Q: What does r2SCAN+rVV10 with HSE06 band edges give for the V_Si defect in tetragonal ordered CdSn₀.₅Si₀.₅As₂ (I4̄) (at the allowed chemical potentials that minimize its formation energy)?
A: The formation energy with Fermi level at valence band top (charge +2) is 1.26 eV, the formation energy with Fermi level at valence band top (charge +1) is 1.44 eV, the formation energy with Fermi level at valence band top (charge 0) is 1.34 eV, the formation energy with Fermi level at valence band top (charge -1) is 2.47 eV, the formation energy with Fermi level at valence band top (charge -2) is 3.53 eV and the formation energy with Fermi level at valence band top (charge -3) is 4.81 eV.

Q: What does r2SCAN with HSE06 band edges give for the O_N defect in zinc-blende AlN (at the allowed chemical potentials that minimize its formation energy)?
A: The formation energy with Fermi level at valence band top (charge +1) is -2.99 eV and the formation energy with Fermi level at valence band top (charge 0) is 1.48 eV.

Task: estimate the r2SCAN with HSE06 band edges result for F on O's site in BaBiSbO6 (P-31c) (in equilibrium with the phases into which the crystal would decompose) (remark: further charges may be stable).
Answer: formation energy with Fermi level at valence band top (charge +1) -1.05 eV and formation energy with Fermi level at valence band top (charge -1) 4.42 eV

Q: What does r2SCAN with HSE06 band edges give for the V_Be defect in orthorhombic ZnBe₂S₃ (zinc beryllium sulfide) (Fdd2) (8a site, fractional coordinates 0, 0, 0.5, growth limit where the defect forms most readily) (remark: further charges may be stable)?
A: The formation energy with Fermi level at valence band top (charge +2) is 1.49 eV, the formation energy with Fermi level at valence band top (charge 0) is 2.65 eV, the formation energy with Fermi level at valence band top (charge -1) is 3.37 eV and the formation energy with Fermi level at valence band top (charge -2) is 4.90 eV.